When CdPb4S5 (space group I4/m) is calculated with r²SCAN, the formation energy is -0.69 eV per atom.
When Cl substituting for B (site 2 of 3) in YB4 (space group P4/mbm) (1 in 32) is calculated with r²SCAN, the lattice constant a is 7.174 Å, the lattice constant c is 4.084 Å, the mean distance from the doped site to its 3 nearest neighbours is 2.023 Å and the change in volume per atom is 3.621 %.
We ran HSE on a neutral Ge vacancy (V_Ge) (site 1 of 4) in FeLa2Ge4 (space group Amm2) (vs. pure elements, 35 atoms/cell) (remark: doubtful: it includes the strain energy of another functional's geometry) and found that its formation energy is 1.44 eV.
We ran GGA-PBEsol on Cl substituting for Se (Cl_Se) (site 2 of 3) in GaMnLa3Se7 (space group P63) (1/28 substitution) (remark: not the ground state) and found that its substitution energy is -0.48 eV.
When Hf5Ru4Ni (space group P4/mmm) is calculated with HSE (remark: doubtful: it includes the strain energy of another functional's geometry), the formation energy is -0.86 eV per atom.
We ran r²SCAN on a neutral N-on-C antisite defect (N_C) in CoLiCs2C6N6 (space group Fm-3m) (32-site supercell) and found that its calculated widest gap near the Fermi level is 1.506 eV and its calculated gap between filled and empty levels is 1.506 eV.
We ran r²SCAN on Te substituting for As (Te_As) in NiAs-type aluminum arsenide (1/18 substitution) (remark: doubtful) and found that its density of states within about 0.4 eV of the Fermi level is 0.113 states/eV per atom.
When a neutral Se vacancy (site 1 of 3) in Nb2SSe3 (space group P-6m2) (36-atom cell) is calculated with r²SCAN+D3(BJ), the density of states within about 0.4 eV of the Fermi level is 0.690 states/eV per atom.